{"formula": "3R-NbSe2", "sg": "R3m", "case": "sheet, 3 layers", "xc": "PBE+D3(BJ)", "density of electronic states g(E) within roughly 0.2 eV on either side of the Fermi level [states/eV per atom]": 0.867}
{"formula": "rhombohedral Ca2Pd3Ge", "sg": "R-3m", "case": "V_{Ge}^0, pure-element reservoirs, 24-atom supercell", "xc": "r²SCAN", "defect formation enthalpy ΔHf [eV]": 2.7}
{"formula": "tetragonal CuO", "sg": "P42/mmc", "case": "O_{i}^0, 32-site supercell, μ_O at the O-rich limit", "xc": "MACE-MPA-0 (machine-learned potential)", "defect formation enthalpy ΔHf [eV]": 1.3}
{"formula": "fluorite-type Al2Cu", "sg": "Fm-3m", "case": "neutral Cu vacancy, 24-atom cell", "xc": "GGA-PBEsol", "density of electronic states g(E) within roughly 0.4 eV on either side of the Fermi level [states/eV per atom]": 0.299}
{"formula": "rhombohedral BaHfO2", "sg": "R3m", "xc": "GGA-PBEsol", "volume [A^3/atom]": 20}
{"formula": "(0001) ilmenite CdSnO3 surface", "sg": "R-3", "case": "film 5.0 angstroms in thickness", "xc": "GGA-PBE", "IP [eV]": 6.1}
{"formula": "TaNbW12", "sg": "Cmmm", "xc": "GGA-PBE", "density of electronic states g(E) within roughly 0.4 eV on either side of the Fermi level [states/eV per atom]": 0.420, "excess enthalpy over a mechanical mixture of I4/mmm TaW6 and I4/mmm NbW6 [meV/atom]": 0.095}
{"formula": "orthorhombic CoNiSi2", "sg": "Pmc21", "case": "As_{Si} (next to 4 Co, 2 Ni and 2 Si), 1 out of 16", "xc": "MACE-MPA-0 (machine-learned potential)", "ΔE_sub [eV]": 0.6}
{"formula": "AlInGa2Sb4", "sg": "Pm", "case": "Te substituting for Sb (next to 2 Al, 1 Ga and 1 In), 6.25% Te", "xc": "GGA-PBE", "calculated energy gap between occupied and unoccupied states [eV]": 0.000}
{"formula": "(110) cubic PbTe surface", "sg": "Fm-3m", "case": "film 4.5 angstroms in thickness", "xc": "RPBE", "IP [eV]": 4.3, "lab value": "PbTe (Fm-3m): ionisation energy = 5 eV (photoemission threshold)"}
{"formula": "(010) orthorhombic MgAl2 surface", "sg": "Cmmm", "case": "film 12.6 angstroms in thickness", "xc": "LDA", "density of electronic states g(E) within roughly 0.2 eV on either side of the Fermi level [states/eV per atom]": 0.488}
{"formula": "InAs", "case": "(110) film, about 9 Å thick", "xc": "PBE0@PBE", "calculated VBM–CBM gap [eV]": 2.1}
{"formula": "KAgNa2Ti2O6", "sg": "C2", "xc": "SevenNet-0 (machine-learned potential)", "remark": "doubtful: the cell and its end members may not have kept one structure", "excess enthalpy over a mechanical mixture of C2/c KNaTiO3 and C2/c AgNaTiO3 [meV/atom]": 1.997}
{"formula": "monoclinic GeSi5", "sg": "C2/m", "xc": "GGA-PBE", "formation energy from the elements [eV atom⁻¹]": 0.0}
{"formula": "Ga4P3N", "sg": "P-43m", "xc": "LDA", "volume [A^3/atom]": 17}
{"formula": "(101) tetragonal LaRu2P2 surface", "sg": "I4/mmm", "case": "film 3.8 angstroms in thickness", "xc": "GGA-PBEsol", "mean nearest-neighbour (NN) spacing [Å]": 2.413, "film thickness t from the outermost nuclear positions [Å]": 2.425, "shortest interatomic distance [Å]": 2.257}
{"formula": "(010) orthorhombic AlBN2 surface", "sg": "Pmc21", "case": "film 15.0 angstroms in thickness", "xc": "GGA-PBEsol", "mean nearest-neighbour (NN) spacing [Å]": 1.656, "film thickness t from the outermost nuclear positions [Å]": 13.17, "shortest interatomic distance [Å]": 1.557}
{"formula": "orthorhombic TiSi", "sg": "Cmmm", "xc": "GGA-PBE", "remark": "doubtful", "average Fermi velocity [10⁵ m/s]": 4.344}
{"formula": "rhombohedral GeSi3", "sg": "R3m", "xc": "HSE06@PBE", "calculated VBM–CBM gap [eV]": 1.1}
{"formula": "MnFePtNi", "sg": "R3m", "case": "(11-20) surface, 6.7 Å film", "xc": "GGA-PBEsol", "remark": "not the ground state", "mean nearest-neighbour (NN) spacing [Å]": 2.446, "film thickness t from the outermost nuclear positions [Å]": 5.646, "shortest interatomic distance [Å]": 2.336}
{"formula": "Pb2GeSi9C12", "sg": "P3m1", "xc": "r²SCAN", "remark": "doubtful: it includes the strain energy of another functional's geometry", "formation energy from the elements [eV atom⁻¹]": 0.1}
{"formula": "monoclinic Y2Sc2AlGaN6", "sg": "C2", "xc": "GGA-PBEsol", "volume [A^3/atom]": 12}
{"formula": "NiCo2S4", "sg": "I41/amd", "case": "Pd substituting for Co, 1 in 8", "xc": "GGA-PBEsol", "cell length a [Å]": 6.547, "unit cell dimension c [Å]": 9.271, "average nearest-neighbor distance at the 6-coordinate dopant site [Å]": 2.352, "atomic volume change ΔΩ/Ω0 [%]": 2.137}
{"formula": "In2NSb", "sg": "R3m", "xc": "GGA-PBEsol", "density of electronic states g(E) within roughly 0.2 eV on either side of the Fermi level [states/eV per atom]": 0.362}